Simulation summary

[transition-state theory on PBEsol] lone rhodium adatom at a B step on Rh(111) whose edge has ruthenium in every second site (remark: the same calculation in r2SCAN+rVV10 missed its lab check on barriers; the added element's arrangement is assumed): rate per path of hopping on the terrace (25 °C) = 9.2e+07 s⁻¹, rate per path of hopping on the terrace (100 °C) = 7.1e+08 s⁻¹, rate per path of hopping on the terrace (250 °C) = 7.2e+09 s⁻¹, rate per path of hopping on the terrace (400 °C) = 2.6e+10 s⁻¹
[transition-state theory on PBEsol] single Cu adatom at an Ru-substituted close-packed step of Cu(100), with every second edge atom replaced by Ru (remark: the same calculation in r2SCAN+rVV10 missed its lab check on barriers; the added element's arrangement is assumed): rate per path of hopping on the terrace (25 °C) = 57 s⁻¹, rate per path of hopping on the terrace (100 °C) = 8500 s⁻¹, rate per path of hopping on the terrace (250 °C) = 2.6e+06 s⁻¹, rate per path of hopping on the terrace (400 °C) = 6e+07 s⁻¹